Calculated properties

Q: What does r²SCAN give for AlCu<sub>3</sub> (space group I4/mmm, no. 139)?
A: The unscreened plasma frequency is 8.47 eV, the Fermi velocity v<sub>F</sub> (rms) is 10.4 ×10⁵ m/s, the ρ<sub>0λ</sub> product is 7.47 ×10⁻¹⁶ Ω m², the minimum unscreened plasma frequency is 8.08 eV, the maximum plasma energy ħω_p is 8.66 eV and the electrical resistivity times electron mean free path (ρ·λ) for transport along the best axis is 7.42 ×10⁻¹⁶ Ω m².